Relaxed structures from a DFT study of Zr(NMe2)4 adsorbed on fluorinated anatase TiO2(101), with 5.2 terminal F and 5.2 bridging F per nm²

They can include metastable forms and reference structures, such as a clean host or a free molecule. Learned potentials proposed many of the starting structures, and made any amorphous part.

A slab (C8F24H24N4O84Ti48Zr), relaxed in r2SCAN+rVV10 with the first 42 atoms held:
193
Lattice="11.3252 0 0 0 10.2475 0 0 0 39" pbc="T T F"
F 3.767 3.546 5.002
F 7.538 3.544 5.002
F 11.314 3.545 5
F 1.879 8.669 5.002
F 5.65 8.667 5.001
F 9.429 8.669 5.001
F 3.764 1.224 6.089
F 7.542 1.224 6.09
F 11.317 1.224 6.089
F 1.877 6.347 6.089
F 5.652 6.347 6.089
F 9.429 6.348 6.089
Ti 3.766 3.128 6.697
Ti 7.542 3.128 6.697
Ti 11.317 3.127 6.695
Ti 1.878 8.25 6.697
Ti 5.652 8.25 6.696
Ti 9.428 8.251 6.696
O 1.878 3.411 6.979
O 5.653 3.412 6.982
O 9.428 3.411 6.98
O 3.765 8.535 6.982
O 7.541 8.535 6.98
O 11.316 8.536 6.98
O 3.765 4.921 7.495
O 7.541 4.921 7.494
O 11.316 4.92 7.494
O 1.878 10.044 7.495
O 5.653 10.044 7.493
O 9.428 10.045 7.494
Ti 3.766 0.142 7.724
Ti 7.541 0.141 7.724
Ti 11.317 0.142 7.724
Ti 1.879 5.265 7.725
Ti 5.654 5.265 7.725
Ti 9.43 5.266 7.725
O 3.767 1.957 8.402
O 7.542 1.957 8.403
O 11.316 1.958 8.403
O 1.879 7.081 8.402
O 5.655 7.081 8.403
O 9.43 7.081 8.403
O 1.878 4.923 9.572
O 5.654 4.923 9.573
O 9.429 4.923 9.573
O 3.767 10.048 9.571
O 7.541 10.047 9.572
O 11.316 10.048 9.572
Ti 3.766 1.68 10.265
Ti 7.543 1.678 10.265
Ti 11.316 1.677 10.265
Ti 1.877 6.8 10.266
Ti 5.655 6.804 10.267
Ti 9.43 6.8 10.267
O 1.879 2.025 10.462
O 5.654 2.026 10.463
O 9.429 2.025 10.463
O 3.767 7.147 10.463
O 7.542 7.147 10.464
O 11.316 7.147 10.465
O 3.767 3.506 11.044
O 7.542 3.505 11.045
O 11.316 3.505 11.045
O 1.878 8.629 11.04
O 5.655 8.629 11.04
O 9.429 8.629 11.042
Ti 1.878 3.858 11.214
Ti 5.655 3.86 11.205
Ti 9.43 3.858 11.215
Ti 3.766 8.981 11.207
Ti 7.543 8.982 11.211
Ti 11.316 8.983 11.214
O 3.765 0.591 11.907
O 7.544 0.589 11.911
O 11.316 0.59 11.911
O 1.878 5.713 11.912
O 5.657 5.713 11.915
O 9.428 5.713 11.915
O 1.879 3.553 13.109
O 5.654 3.552 13.108
O 9.43 3.553 13.112
O 3.768 8.678 13.101
O 7.542 8.677 13.108
O 11.316 8.679 13.109
Ti 3.764 0.292 13.769
Ti 7.546 0.288 13.773
Ti 11.317 0.287 13.774
Ti 1.877 5.41 13.774
Ti 5.656 5.416 13.778
Ti 9.431 5.409 13.777
O 1.878 0.648 13.967
O 5.655 0.644 13.966
O 9.431 0.646 13.971
O 3.768 5.765 13.973
O 7.543 5.766 13.98
O 11.316 5.764 13.977
O 3.768 2.117 14.57
O 7.542 2.117 14.569
O 11.316 2.118 14.575
O 1.878 7.243 14.559
O 5.656 7.242 14.566
O 9.43 7.243 14.564
Ti 1.878 2.467 14.734
Ti 5.656 2.468 14.704
Ti 9.431 2.467 14.737
Ti 3.764 7.59 14.719
Ti 7.546 7.591 14.732
Ti 11.317 7.591 14.738
O 5.657 4.34 15.446
O 9.428 4.349 15.448
O 1.88 4.352 15.442
O 3.757 9.476 15.426
O 7.553 9.477 15.44
O 11.317 9.475 15.442
O 1.879 2.197 16.635
O 5.662 2.174 16.632
O 9.424 2.192 16.642
O 3.761 7.321 16.618
O 7.552 7.323 16.637
O 11.314 7.32 16.635
Ti 3.755 9.169 17.245
Ti 1.874 4.031 17.261
Ti 5.658 4.044 17.267
Ti 9.433 4.029 17.268
Ti 7.552 9.153 17.257
Ti 11.317 9.152 17.262
O 3.769 4.369 17.521
O 7.544 4.37 17.53
O 11.316 4.375 17.523
O 1.877 9.499 17.516
O 5.658 9.522 17.472
O 9.43 9.507 17.52
O 3.764 0.76 18.033
O 1.881 5.886 18.042
O 5.658 5.876 18.025
O 7.539 0.749 18.105
O 11.322 0.758 18.059
O 9.429 5.882 18.067
Ti 5.656 1.065 18.208
Ti 1.876 1.056 18.306
Ti 9.438 1.056 18.311
Ti 3.763 6.18 18.265
Ti 7.549 6.172 18.307
Ti 11.319 6.172 18.319
F 5.659 2.923 18.932
F 1.877 2.954 18.934
F 9.426 2.953 18.94
F 3.804 8.093 18.9
F 7.512 8.081 18.931
F 11.316 8.074 18.936
F 5.558 0.564 20.035
F 1.922 0.656 20.035
F 9.477 0.656 20.04
F 0.017 5.762 20.035
F 3.785 5.817 20.004
F 7.508 5.79 20.036
H 5.493 4.392 21.043
H 3.043 3.953 21.161
H 2.936 7.988 21.245
H 4.696 8.002 21.344
H 8.436 9.245 21.278
H 6.772 8.671 21.425
H 6.596 3.267 21.825
C 5.612 3.747 21.918
C 3.784 8.211 21.903
H 2.472 2.542 22.048
N 4.558 2.755 22
C 3.23 3.327 22.038
C 7.58 9.175 21.961
Zr 5.155 0.836 22.226
H 1.643 9.756 22.297
N 7.168 0.228 22.424
H 9.082 1.095 22.399
N 3.745 9.576 22.361
H 3.731 7.505 22.747
H 5.639 4.394 22.81
H 7.885 8.531 22.801
H 3.088 3.962 22.928
C 2.484 9.905 22.986
C 8.223 0.958 23.069
H 2.473 0.698 23.323
H 7.872 1.938 23.4
H 2.312 9.277 23.874
H 8.587 0.418 23.959
N 5.209 1.01 24.371
H 4.675 3.018 24.559
H 5.714 9.235 24.563
C 5.01 2.185 25.173
C 5.606 10.132 25.175
H 6.565 0.071 25.685
H 5.938 2.48 25.692
H 4.266 2.004 25.965
H 4.865 9.928 25.963

A slab (C8F24H24N4O84Ti48Zr), relaxed in r2SCAN+rVV10 with the first 42 atoms held:
193
Lattice="11.3252 0 0 0 10.2475 0 0 0 39" pbc="T T F"
F 3.767 3.546 5.002
F 7.538 3.544 5.002
F 11.314 3.545 5
F 1.879 8.669 5.002
F 5.65 8.667 5.001
F 9.429 8.669 5.001
F 3.764 1.224 6.089
F 7.542 1.224 6.09
F 11.317 1.224 6.089
F 1.877 6.347 6.089
F 5.652 6.347 6.089
F 9.429 6.348 6.089
Ti 3.766 3.128 6.697
Ti 7.542 3.128 6.697
Ti 11.317 3.127 6.695
Ti 1.878 8.25 6.697
Ti 5.652 8.25 6.696
Ti 9.428 8.251 6.696
O 1.878 3.411 6.979
O 5.653 3.412 6.982
O 9.428 3.411 6.98
O 3.765 8.535 6.982
O 7.541 8.535 6.98
O 11.316 8.536 6.98
O 3.765 4.921 7.495
O 7.541 4.921 7.494
O 11.316 4.92 7.494
O 1.878 10.044 7.495
O 5.653 10.044 7.493
O 9.428 10.045 7.494
Ti 3.766 0.142 7.724
Ti 7.541 0.141 7.724
Ti 11.317 0.142 7.724
Ti 1.879 5.265 7.725
Ti 5.654 5.265 7.725
Ti 9.43 5.266 7.725
O 3.767 1.957 8.402
O 7.542 1.957 8.403
O 11.316 1.958 8.403
O 1.879 7.081 8.402
O 5.655 7.081 8.403
O 9.43 7.081 8.403
O 1.878 4.923 9.572
O 5.654 4.923 9.573
O 9.428 4.923 9.573
O 3.767 10.048 9.572
O 7.541 10.047 9.573
O 11.316 10.047 9.572
Ti 3.767 1.682 10.267
Ti 7.542 1.677 10.265
Ti 11.315 1.678 10.265
Ti 1.877 6.802 10.266
Ti 5.656 6.801 10.266
Ti 9.429 6.8 10.267
O 1.879 2.025 10.463
O 5.654 2.025 10.464
O 9.428 2.024 10.464
O 3.767 7.148 10.462
O 7.542 7.148 10.463
O 11.316 7.148 10.463
O 3.767 3.506 11.043
O 7.541 3.505 11.043
O 11.316 3.506 11.043
O 1.879 8.629 11.041
O 5.654 8.629 11.042
O 9.429 8.629 11.044
Ti 1.877 3.858 11.21
Ti 5.656 3.858 11.213
Ti 9.429 3.858 11.215
Ti 3.767 8.983 11.2
Ti 7.542 8.982 11.213
Ti 11.316 8.982 11.212
O 3.768 0.59 11.911
O 7.541 0.589 11.913
O 11.316 0.59 11.912
O 1.877 5.714 11.911
O 5.656 5.713 11.913
O 9.428 5.713 11.913
O 1.878 3.554 13.107
O 5.655 3.553 13.111
O 9.428 3.553 13.11
O 3.767 8.676 13.103
O 7.54 8.677 13.11
O 11.317 8.678 13.108
Ti 3.767 0.298 13.773
Ti 7.543 0.286 13.775
Ti 11.315 0.287 13.772
Ti 1.876 5.412 13.773
Ti 5.657 5.409 13.775
Ti 9.429 5.408 13.776
O 1.879 0.644 13.972
O 5.655 0.643 13.977
O 9.429 0.643 13.973
O 3.767 5.769 13.965
O 7.542 5.766 13.976
O 11.316 5.767 13.973
O 3.767 2.117 14.567
O 7.541 2.118 14.567
O 11.316 2.119 14.566
O 1.88 7.241 14.567
O 5.654 7.242 14.567
O 9.428 7.24 14.57
Ti 1.876 2.468 14.727
Ti 5.658 2.467 14.735
Ti 9.429 2.465 14.739
Ti 3.767 7.595 14.695
Ti 7.543 7.59 14.733
Ti 11.315 7.589 14.732
O 9.43 4.349 15.444
O 1.881 4.352 15.438
O 5.652 4.352 15.446
O 3.765 9.468 15.434
O 7.546 9.473 15.445
O 11.314 9.475 15.441
O 1.876 2.197 16.628
O 5.661 2.196 16.638
O 9.425 2.192 16.635
O 3.77 7.307 16.628
O 7.538 7.315 16.638
O 11.316 7.318 16.632
Ti 1.872 4.037 17.258
Ti 5.66 4.024 17.263
Ti 9.429 4.022 17.261
Ti 7.547 9.148 17.261
Ti 11.309 9.149 17.256
Ti 3.77 9.192 17.256
O 3.769 4.392 17.508
O 7.54 4.377 17.512
O 11.316 4.371 17.512
O 1.876 9.494 17.517
O 5.66 9.501 17.512
O 9.428 9.498 17.521
O 3.768 0.758 18.022
O 11.316 0.759 18.05
O 1.879 5.885 18.038
O 7.542 0.755 18.073
O 5.649 5.877 18.087
O 9.432 5.875 18.059
Ti 3.77 6.209 18.193
Ti 5.667 1.042 18.312
Ti 9.43 1.045 18.326
Ti 1.867 1.05 18.278
Ti 7.549 6.168 18.307
Ti 11.314 6.167 18.307
F 5.65 2.945 18.94
F 9.428 2.945 18.937
F 1.892 2.957 18.923
F 3.785 8.093 18.913
F 7.54 8.066 18.939
F 11.299 8.065 18.933
F 5.611 0.617 20.031
F 9.451 0.625 20.039
F 1.905 0.663 20.009
F 0.027 5.743 20.027
F 7.559 5.744 20.03
F 3.692 5.85 20.046
H 3.646 2.353 20.804
H 1.077 8.665 20.95
H 2.834 8.648 21.111
H 6.61 7.595 21.264
H 4.94 8.179 21.297
H 1.188 2.585 21.361
H 4.779 3.48 21.541
C 3.857 2.908 21.723
C 1.9 8.508 21.656
C 5.719 7.7 21.895
N 2.762 3.788 22.076
Zr 3.287 5.738 22.239
H 11.053 7.06 22.191
C 1.506 3.103 22.272
N 1.83 7.199 22.258
H 7.188 5.538 22.414
N 5.283 6.426 22.406
H 1.828 9.304 22.414
H 4.072 2.173 22.514
H 0.721 3.811 22.545
H 5.986 8.387 22.713
C 0.559 6.956 22.899
H 1.579 2.345 23.068
C 6.327 5.698 23.074
H 0.524 5.95 23.327
H 5.963 4.729 23.423
H 0.394 7.668 23.723
H 6.689 6.253 23.956
N 3.314 5.657 24.386
H 3.697 7.714 24.49
H 2.924 3.626 24.659
C 3.639 6.84 25.14
C 3.192 4.508 25.238
H 4.604 6.733 25.661
H 4.135 4.303 25.773
H 2.882 7.034 25.916
H 2.431 4.669 26.019

A slab (C8F24H24N4O84Ti48Zr), relaxed in r2SCAN+rVV10 with the first 42 atoms held:
193
Lattice="11.3252 0 0 0 10.2475 0 0 0 39" pbc="T T F"
F 3.767 3.546 5.002
F 7.538 3.544 5.002
F 11.314 3.545 5
F 1.879 8.669 5.002
F 5.65 8.667 5.001
F 9.429 8.669 5.001
F 3.764 1.224 6.089
F 7.542 1.224 6.09
F 11.317 1.224 6.089
F 1.877 6.347 6.089
F 5.652 6.347 6.089
F 9.429 6.348 6.089
Ti 3.766 3.128 6.697
Ti 7.542 3.128 6.697
Ti 11.317 3.127 6.695
Ti 1.878 8.25 6.697
Ti 5.652 8.25 6.696
Ti 9.428 8.251 6.696
O 1.878 3.411 6.979
O 5.653 3.412 6.982
O 9.428 3.411 6.98
O 3.765 8.535 6.982
O 7.541 8.535 6.98
O 11.316 8.536 6.98
O 3.765 4.921 7.495
O 7.541 4.921 7.494
O 11.316 4.92 7.494
O 1.878 10.044 7.495
O 5.653 10.044 7.493
O 9.428 10.045 7.494
Ti 3.766 0.142 7.724
Ti 7.541 0.141 7.724
Ti 11.317 0.142 7.724
Ti 1.879 5.265 7.725
Ti 5.654 5.265 7.725
Ti 9.43 5.266 7.725
O 3.767 1.957 8.402
O 7.542 1.957 8.403
O 11.316 1.958 8.403
O 1.879 7.081 8.402
O 5.655 7.081 8.403
O 9.43 7.081 8.403
O 1.878 4.923 9.572
O 5.654 4.923 9.573
O 9.429 4.923 9.573
O 3.767 10.048 9.572
O 7.54 10.047 9.573
O 11.316 10.048 9.572
Ti 3.768 1.677 10.265
Ti 7.541 1.677 10.265
Ti 11.316 1.682 10.266
Ti 1.88 6.802 10.266
Ti 5.654 6.8 10.266
Ti 9.428 6.801 10.267
O 1.879 2.025 10.463
O 5.654 2.024 10.464
O 9.428 2.025 10.464
O 3.767 7.148 10.463
O 7.542 7.148 10.463
O 11.316 7.148 10.463
O 3.767 3.506 11.042
O 7.541 3.506 11.043
O 11.316 3.506 11.043
O 1.879 8.629 11.041
O 5.654 8.629 11.044
O 9.429 8.629 11.042
Ti 1.88 3.858 11.21
Ti 5.654 3.858 11.215
Ti 9.427 3.858 11.213
Ti 3.768 8.982 11.212
Ti 7.541 8.982 11.213
Ti 11.316 8.983 11.2
O 3.767 0.591 11.912
O 7.542 0.59 11.913
O 11.316 0.59 11.911
O 1.881 5.714 11.91
O 5.655 5.713 11.913
O 9.427 5.713 11.913
O 1.879 3.554 13.107
O 5.654 3.554 13.11
O 9.428 3.554 13.111
O 3.766 8.678 13.108
O 7.543 8.677 13.11
O 11.316 8.676 13.103
Ti 3.768 0.288 13.773
Ti 7.54 0.286 13.775
Ti 11.316 0.298 13.772
Ti 1.882 5.412 13.773
Ti 5.655 5.409 13.776
Ti 9.426 5.41 13.775
O 1.879 0.645 13.972
O 5.654 0.643 13.973
O 9.428 0.643 13.977
O 3.767 5.767 13.973
O 7.542 5.766 13.975
O 11.316 5.769 13.965
O 3.767 2.119 14.566
O 7.542 2.119 14.567
O 11.316 2.118 14.567
O 1.878 7.242 14.567
O 5.655 7.241 14.57
O 9.43 7.242 14.567
Ti 1.882 2.468 14.727
Ti 5.654 2.465 14.739
Ti 9.426 2.467 14.735
Ti 3.769 7.589 14.732
Ti 7.541 7.59 14.733
Ti 11.317 7.596 14.695
O 5.654 4.349 15.443
O 1.877 4.352 15.438
O 9.432 4.353 15.446
O 3.769 9.475 15.441
O 7.537 9.473 15.445
O 11.318 9.469 15.434
O 1.883 2.198 16.628
O 5.658 2.192 16.635
O 9.422 2.197 16.638
O 3.768 7.318 16.632
O 7.546 7.315 16.638
O 11.313 7.308 16.628
Ti 1.886 4.038 17.258
Ti 5.654 4.022 17.261
Ti 9.423 4.024 17.263
Ti 7.536 9.149 17.261
Ti 3.774 9.15 17.256
Ti 11.314 9.193 17.256
O 3.768 4.372 17.512
O 7.544 4.378 17.512
O 11.315 4.393 17.508
O 1.883 9.495 17.517
O 5.656 9.499 17.521
O 9.424 9.502 17.512
O 3.768 0.759 18.05
O 11.315 0.759 18.022
O 1.88 5.886 18.038
O 7.541 0.756 18.074
O 5.652 5.876 18.06
O 9.435 5.877 18.087
Ti 11.314 6.21 18.193
Ti 5.653 1.046 18.326
Ti 9.416 1.043 18.312
Ti 1.891 1.052 18.278
Ti 3.77 6.168 18.306
Ti 7.534 6.169 18.307
F 5.655 2.945 18.937
F 9.433 2.945 18.94
F 1.868 2.959 18.923
F 3.785 8.066 18.933
F 7.543 8.067 18.939
F 11.298 8.094 18.913
F 5.632 0.626 20.039
F 9.473 0.618 20.031
F 1.853 0.667 20.01
F 3.731 5.743 20.027
F 7.526 5.745 20.031
F 0.069 5.852 20.046
H 0.109 2.366 20.799
H 2.689 8.671 20.946
H 0.932 8.652 21.107
H 8.482 7.605 21.257
H 10.152 8.192 21.292
H 2.566 2.594 21.363
H 10.302 3.493 21.537
C 11.221 2.919 21.719
C 1.866 8.513 21.652
C 9.372 7.714 21.89
N 0.992 3.794 22.08
Zr 0.474 5.748 22.241
H 4.04 7.068 22.186
C 2.245 3.106 22.276
N 1.938 7.204 22.254
H 7.903 5.556 22.418
N 9.809 6.443 22.408
H 1.937 9.309 22.409
H 11.002 2.182 22.507
H 3.031 3.811 22.557
H 9.101 8.405 22.704
C 3.209 6.964 22.895
H 2.168 2.343 23.067
C 8.764 5.718 23.079
H 3.247 5.958 23.323
H 9.128 4.75 23.432
H 3.374 7.677 23.717
H 8.401 6.276 23.958
N 0.462 5.674 24.387
H 0.068 7.729 24.485
H 0.87 3.647 24.667
C 0.14 6.859 25.139
C 0.606 4.531 25.245
H 10.508 6.749 25.674
H 10.998 4.323 25.795
H 0.907 7.062 25.903
H 1.378 4.702 26.012

A slab (C8F24H24N4O84Ti48Zr), relaxed in r2SCAN+rVV10 with the first 42 atoms held:
193
Lattice="11.3252 0 0 0 10.2475 0 0 0 39" pbc="T T F"
F 3.767 3.546 5.002
F 7.538 3.544 5.002
F 11.314 3.545 5
F 1.879 8.669 5.002
F 5.65 8.667 5.001
F 9.429 8.669 5.001
F 3.764 1.224 6.089
F 7.542 1.224 6.09
F 11.317 1.224 6.089
F 1.877 6.347 6.089
F 5.652 6.347 6.089
F 9.429 6.348 6.089
Ti 3.766 3.128 6.697
Ti 7.542 3.128 6.697
Ti 11.317 3.127 6.695
Ti 1.878 8.25 6.697
Ti 5.652 8.25 6.696
Ti 9.428 8.251 6.696
O 1.878 3.411 6.979
O 5.653 3.412 6.982
O 9.428 3.411 6.98
O 3.765 8.535 6.982
O 7.541 8.535 6.98
O 11.316 8.536 6.98
O 3.765 4.921 7.495
O 7.541 4.921 7.494
O 11.316 4.92 7.494
O 1.878 10.044 7.495
O 5.653 10.044 7.493
O 9.428 10.045 7.494
Ti 3.766 0.142 7.724
Ti 7.541 0.141 7.724
Ti 11.317 0.142 7.724
Ti 1.879 5.265 7.725
Ti 5.654 5.265 7.725
Ti 9.43 5.266 7.725
O 3.767 1.957 8.402
O 7.542 1.957 8.403
O 11.316 1.958 8.403
O 1.879 7.081 8.402
O 5.655 7.081 8.403
O 9.43 7.081 8.403
O 1.879 4.922 9.569
O 5.653 4.923 9.572
O 9.429 4.923 9.569
O 3.769 10.049 9.571
O 7.539 10.049 9.571
O 11.317 10.052 9.565
Ti 3.767 1.676 10.265
Ti 7.542 1.675 10.265
Ti 11.316 1.683 10.262
Ti 1.881 6.802 10.266
Ti 5.655 6.799 10.265
Ti 9.428 6.8 10.267
O 1.881 2.025 10.461
O 5.654 2.021 10.468
O 9.427 2.024 10.463
O 3.769 7.144 10.467
O 7.541 7.144 10.468
O 11.317 7.144 10.468
O 3.768 3.507 11.036
O 7.54 3.507 11.035
O 11.317 3.509 11.039
O 1.883 8.631 11.026
O 5.655 8.631 11.028
O 9.426 8.632 11.027
Ti 1.881 3.858 11.214
Ti 5.654 3.856 11.222
Ti 9.426 3.858 11.218
Ti 3.769 8.98 11.219
Ti 7.541 8.979 11.221
Ti 11.317 8.98 11.213
O 3.765 0.588 11.914
O 7.54 0.587 11.914
O 11.317 0.603 11.897
O 1.888 5.709 11.905
O 5.656 5.713 11.914
O 9.423 5.71 11.907
O 1.889 3.552 13.105
O 5.654 3.553 13.109
O 9.42 3.554 13.104
O 3.783 8.675 13.103
O 7.531 8.674 13.105
O 11.319 8.699 13.074
Ti 3.769 0.284 13.779
Ti 7.54 0.282 13.779
Ti 11.316 0.299 13.757
Ti 1.881 5.41 13.775
Ti 5.656 5.408 13.778
Ti 9.431 5.407 13.776
O 1.883 0.646 13.978
O 5.653 0.642 13.981
O 9.424 0.646 13.973
O 11.319 5.747 13.955
O 3.773 5.756 13.979
O 7.539 5.756 13.982
O 11.318 2.132 14.54
O 1.889 7.25 14.499
O 9.425 7.247 14.514
O 3.768 2.117 14.567
O 7.539 2.116 14.566
O 5.655 7.234 14.588
Ti 1.879 2.472 14.734
Ti 9.427 2.468 14.743
Ti 3.764 7.579 14.742
Ti 7.549 7.577 14.749
Ti 11.32 7.572 14.725
Ti 5.654 2.466 14.752
O 1.883 4.364 15.449
O 5.654 4.35 15.444
O 9.435 4.36 15.447
O 3.773 9.456 15.437
O 7.527 9.455 15.44
O 11.307 9.49 15.401
O 0.016 7.315 16.536
O 1.868 2.205 16.626
O 5.655 2.208 16.636
O 9.446 2.197 16.617
O 3.695 7.291 16.636
O 7.604 7.291 16.64
Ti 11.308 9.064 17.185
Ti 1.83 4.023 17.271
Ti 9.491 4.033 17.272
Ti 5.664 4.071 17.273
Ti 7.544 9.144 17.268
Ti 3.752 9.156 17.267
O 0.002 4.316 17.501
O 3.75 4.429 17.507
O 7.565 4.428 17.496
O 1.856 9.466 17.496
O 5.65 9.472 17.524
O 9.433 9.478 17.481
O 3.755 0.737 18.014
O 7.538 0.732 18.033
O 11.312 0.756 18.021
O 5.662 5.91 18.046
Ti 1.841 1.014 18.279
Ti 5.651 1.038 18.282
Ti 9.448 1.015 18.285
O 1.8 5.833 18.319
O 9.505 5.839 18.269
Ti 3.812 6.17 18.305
Ti 7.622 6.158 18.332
F 1.931 2.902 18.935
F 9.326 2.897 18.905
F 5.655 2.974 18.91
Ti 0.053 6.019 18.883
F 11.236 7.978 18.861
F 3.753 8.087 18.927
F 7.58 8.07 18.939
F 1.844 0.53 19.987
F 9.469 0.558 20
F 5.626 0.685 20.011
F 11.146 4.464 19.993
F 3.856 5.802 20.042
F 7.463 5.75 20.055
H 9.958 7.951 20.739
H 1.102 8.594 20.694
N 0.308 6.622 20.912
H 2.302 7.309 20.92
H 8.9 3.984 21.186
H 9.544 6.289 21.197
C 1.309 7.653 21.208
H 3.361 2.275 21.319
C 10.289 7.084 21.32
H 8.819 2.266 21.576
H 1.682 2.041 21.794
H 4.508 4.309 21.892
C 9.07 3.255 21.978
C 2.621 2.512 22.093
Zr 0.575 4.688 22.075
N 2.466 3.946 22.244
H 1.305 7.857 22.286
N 10.436 3.298 22.444
H 10.307 7.374 22.375
C 3.715 4.587 22.594
H 3.628 5.674 22.561
H 8.365 3.466 22.798
H 2.955 2.042 23.031
H 10.598 1.296 23.087
C 10.708 2.32 23.473
H 4.035 4.292 23.605
H 0.402 2.428 23.859
N 0.328 5.66 23.906
H 9.59 5.279 24.018
H 2.324 6.288 24.137
H 10.02 2.433 24.324
C 10.381 5.771 24.584
C 1.36 6.357 24.64
H 10.092 6.823 24.736
H 1.119 7.424 24.768
H 10.421 5.309 25.582
H 1.482 5.936 25.649

A slab (C8F24H24N4O84Ti48Zr), relaxed in r2SCAN+rVV10 with the first 42 atoms held:
193
Lattice="11.3252 0 0 0 10.2475 0 0 0 39" pbc="T T F"
F 3.767 3.546 5.002
F 7.538 3.544 5.002
F 11.314 3.545 5
F 1.879 8.669 5.002
F 5.65 8.667 5.001
F 9.429 8.669 5.001
F 3.764 1.224 6.089
F 7.542 1.224 6.09
F 11.317 1.224 6.089
F 1.877 6.347 6.089
F 5.652 6.347 6.089
F 9.429 6.348 6.089
Ti 3.766 3.128 6.697
Ti 7.542 3.128 6.697
Ti 11.317 3.127 6.695
Ti 1.878 8.25 6.697
Ti 5.652 8.25 6.696
Ti 9.428 8.251 6.696
O 1.878 3.411 6.979
O 5.653 3.412 6.982
O 9.428 3.411 6.98
O 3.765 8.535 6.982
O 7.541 8.535 6.98
O 11.316 8.536 6.98
O 3.765 4.921 7.495
O 7.541 4.921 7.494
O 11.316 4.92 7.494
O 1.878 10.044 7.495
O 5.653 10.044 7.493
O 9.428 10.045 7.494
Ti 3.766 0.142 7.724
Ti 7.541 0.141 7.724
Ti 11.317 0.142 7.724
Ti 1.879 5.265 7.725
Ti 5.654 5.265 7.725
Ti 9.43 5.266 7.725
O 3.767 1.957 8.402
O 7.542 1.957 8.403
O 11.316 1.958 8.403
O 1.879 7.081 8.402
O 5.655 7.081 8.403
O 9.43 7.081 8.403
O 1.879 4.924 9.571
O 5.655 4.924 9.572
O 9.43 4.924 9.573
O 3.766 10.046 9.572
O 7.539 10.046 9.573
O 11.315 10.047 9.572
Ti 3.768 1.677 10.265
Ti 7.543 1.677 10.265
Ti 11.316 1.677 10.265
Ti 1.877 6.807 10.267
Ti 5.653 6.801 10.264
Ti 9.426 6.801 10.266
O 1.88 2.024 10.462
O 5.655 2.022 10.464
O 9.43 2.024 10.464
O 3.765 7.15 10.463
O 7.539 7.149 10.464
O 11.314 7.149 10.464
O 3.767 3.506 11.038
O 7.543 3.505 11.04
O 11.317 3.506 11.04
O 1.877 8.63 11.042
O 5.652 8.629 11.049
O 9.426 8.629 11.044
Ti 1.88 3.86 11.2
Ti 5.656 3.854 11.216
Ti 9.43 3.857 11.214
Ti 3.766 8.983 11.214
Ti 7.539 8.983 11.217
Ti 11.312 8.982 11.213
O 3.77 0.59 11.911
O 7.546 0.59 11.912
O 11.316 0.59 11.912
O 1.874 5.715 11.91
O 5.65 5.714 11.91
O 9.422 5.713 11.914
O 1.883 3.554 13.098
O 5.659 3.554 13.105
O 9.433 3.552 13.109
O 3.757 8.68 13.113
O 7.542 8.682 13.117
O 11.312 8.676 13.107
Ti 3.776 0.288 13.773
Ti 7.544 0.288 13.774
Ti 11.318 0.287 13.774
Ti 1.873 5.424 13.774
Ti 5.647 5.409 13.767
Ti 9.42 5.411 13.776
O 1.885 0.64 13.97
O 5.659 0.648 13.963
O 9.431 0.638 13.98
O 3.76 5.771 13.974
O 7.534 5.769 13.978
O 11.308 5.77 13.972
O 3.773 2.12 14.56
O 7.547 2.12 14.564
O 11.32 2.116 14.568
O 1.874 7.243 14.57
O 5.647 7.243 14.562
O 9.42 7.243 14.571
Ti 1.887 2.472 14.691
Ti 5.662 2.46 14.747
Ti 9.431 2.464 14.733
Ti 3.766 7.592 14.737
Ti 7.53 7.59 14.743
Ti 11.305 7.59 14.732
O 1.86 4.345 15.427
O 5.638 4.349 15.432
O 9.414 4.343 15.441
O 11.319 9.476 15.437
O 3.809 9.483 15.45
O 7.51 9.487 15.458
O 1.913 2.183 16.61
O 5.682 2.193 16.641
O 9.425 2.184 16.642
O 3.764 7.326 16.637
O 7.52 7.325 16.635
O 11.301 7.324 16.632
Ti 5.642 4.033 17.244
Ti 9.415 4.024 17.259
Ti 1.861 4.068 17.254
Ti 3.783 9.158 17.265
Ti 7.537 9.157 17.267
Ti 11.315 9.155 17.254
O 3.748 4.377 17.505
O 7.529 4.367 17.513
O 11.295 4.391 17.489
O 1.884 9.516 17.483
O 9.426 9.526 17.49
O 5.661 9.488 17.622
O 1.863 5.884 18.028
O 5.641 5.888 18.04
O 0.006 0.751 18.074
O 3.778 0.751 18.072
O 9.414 5.873 18.061
O 7.537 0.742 18.158
Ti 1.863 1.09 18.182
Ti 9.415 1.048 18.314
Ti 3.759 6.164 18.298
Ti 7.528 6.154 18.314
Ti 11.289 6.173 18.304
Ti 5.625 1.069 18.385
F 9.42 2.949 18.941
F 1.753 2.961 18.877
F 5.597 2.985 18.91
F 7.642 8.038 18.926
F 3.735 8.076 18.941
F 11.297 8.08 18.925
F 9.509 0.629 20.044
F 2.048 0.693 19.996
F 7.485 5.735 20.03
F 0.007 5.764 20.022
F 3.75 5.778 20.022
H 5.678 8.968 20.292
N 5.707 0.85 20.385
H 7.297 9.684 20.513
H 7.493 2.006 20.611
H 1.82 7.771 20.826
C 6.238 9.775 20.765
F 3.543 2.739 20.89
C 6.515 1.879 21.084
H 6 2.835 21.092
H 1.015 9.319 21.162
H 1.186 3.01 21.276
H 11.196 1.867 21.625
C 1.695 8.573 21.565
Zr 3.507 0.981 21.745
H 3.968 7.306 21.751
N 2.97 9.149 21.931
H 6.164 9.66 21.853
H 6.685 1.553 22.114
C 0.715 2.425 22.063
H 1.22 8.108 22.443
C 3.815 8.112 22.481
N 1.663 1.527 22.671
H 0.286 3.106 22.811
H 4.794 8.489 22.772
H 4.473 3.311 23.054
H 3.349 7.651 23.366
N 4.514 1.255 23.542
H 0.271 0.274 23.618
C 1.151 0.894 23.853
C 4.756 2.651 23.876
H 5.818 2.824 24.102
H 1.905 0.25 24.306
H 4.591 9.616 24.464
C 4.869 0.404 24.65
H 0.821 1.641 24.59
H 4.178 2.945 24.763
H 5.951 0.441 24.853
H 4.365 0.73 25.572
